DFT results

Compound  Symmetry  Theory  Formation energy [eV atom⁻¹]
Th₂Ti₄H₉  R3  r2SCAN meta-GGA  -0.4
HfGaSi  Cmcm  r2SCAN meta-GGA  -0.5
Cu₂PtCl₆  Pnnm  r2SCAN+rVV10  -0.7
Rb₂Zr₄O₉  R3m  r2SCAN meta-GGA  -3.3
WCoP₂  P6₃/mmc  DFT (PBE)  -0.5
EuTaN₂  Fd3̄m  r2SCAN meta-GGA  -1.3
SrFeSn₂O₆  P6₃/mcm  r2SCAN+U  -2.1
Th2ReOs3  Amm2  r2SCAN meta-GGA  -0.2